DFT results

vdW-DF2 gives a neutral vacancy on the Mn sublattice (VMn) in H$_{2}$MnAsO$_{5}$ in C2/c, monoclinic (36-atom cell) (remark: not the ground state) a net spin moment of the cell of 9.004 μB and a largest spin moment on one atom of 2.603 μB.
HSEsol gives the (110) face of zirconium tin telluride (ZrSnTe$_{4}$) in Imma, orthorhombic (8.4 Å film) a calculated smallest direct gap of 0.248 eV.
SCAN gives KMgSbCl$_{6}$ in P312, trigonal a formation energy of -1.7 eV/atom.
DFT (r2SCAN) predicts that Au-site Co (CoAu) in L12 AuCu$_{3}$ in Pm$\bar{3}$m, cubic (1 in 8) has a density of states within about 0.4 eV of the Fermi level of 0.285 states/eV per atom, a spin polarisation near the Fermi level of -1.13 % and a largest spin moment on one atom of 1.926 μB.
DFT (r2SCAN) gives the Sr-Mg-Ag compound SrMgAg in P4/nmm, tetragonal a formation energy of -0.2 eV/atom.
DFT (PBEsol) gives the (001) face of vanadium fluoride (VF$_{3}$) in Pnma, orthorhombic (7.8 Å film) a calculated band gap of 0.0 eV.
DFT (r2SCAN) predicts that the (010) face of Au-Sn-Bi compound Au$_{2}$SnBi$_{2}$ in P2$_{1}$/m, monoclinic (6.5 Å film) has a work function of 4.2 eV.
PET-OMAD-S (machine-learned potential) gives a neutral vacancy on the P sublattice (VP) (site 1 of 2) in Y$_{4}$P$_{3}$Se in I4/mmm, tetragonal (32-atom cell, from the pure elements) a formation energy of 3.9 eV.